## TiAl12 in Im-3, cubic
SevenNet-0 (machine-learned potential) results
shear modulus (Hill average): 21.42 GPa
Young's modulus (Hill average): 58.84 GPa
elastic constant C11: 102.4 GPa
elastic constant C12: 64.89 GPa
elastic constant C44: 23.41 GPa
Poisson's ratio (Hill average): 0.373

## Mg4GaSb in R-3m
PET-OMAD-S (machine-learned potential) results
shear modulus (Hill average): 27.83 GPa
Young's modulus (Hill average): 68.92 GPa
elastic constant C11: 80.02 GPa
elastic constant C12: 25.16 GPa
elastic constant C13: 25.63 GPa
elastic constant C33: 82.06 GPa

## WNbC in R3m
PET-MAD-S 1.6 (machine-learned potential) results
shear modulus (Hill average): 81.41 GPa
Young's modulus (Hill average): 221.0 GPa
elastic constant C11: 403.4 GPa
elastic constant C12: 165.6 GPa
elastic constant C13: 193.0 GPa
elastic constant C33: 416.1 GPa

## Ga4Al2P5Sb in Pm
GFN1-xTB (tight binding) results
shear modulus (Hill average): 35.19 GPa
Young's modulus (Hill average): 90.29 GPa

## Pb2CGe in P3m1, trigonal
PET-OMat-S (machine-learned potential) results
shear modulus (Hill average): 13.89 GPa
Young's modulus (Hill average): 37.79 GPa
elastic constant C11: 57.96 GPa
elastic constant C12: 34.88 GPa
elastic constant C13: 38.61 GPa
elastic constant C33: 68.71 GPa

## Ga2AlSb3 in I-4m2
PBEsol results
shear modulus (Hill average): 30.39 GPa
Young's modulus (Hill average): 76.44 GPa
elastic constant C11: 98.11 GPa
elastic constant C12: 20.88 GPa
elastic constant C13: 38.35 GPa

## Li2TaNbO6 in R-3, rhombohedral
SevenNet-l3i5 (machine-learned potential) results
shear modulus (Hill average): 85.05 GPa
Young's modulus (Hill average): 211.6 GPa
elastic constant C11: 244.7 GPa
elastic constant C12: 58.94 GPa
elastic constant C13: 97.71 GPa
elastic constant C33: 244.4 GPa

## SiGe in Cm, monoclinic
PBEsol results
shear modulus (Hill average): 56.44 GPa
Young's modulus (Hill average): 137.5 GPa